Computed values

HSE06 gives Ba2AgSbO6 (space group I4/m) (uniaxial strain ∥ [001]: +2.4%) a mean transverse strain of -0.583 %.
PET-MAD-S 1.6 (machine-learned potential) predicts that Ga2AlAsN2 (space group C2221) has a bulk modulus of 133 GPa.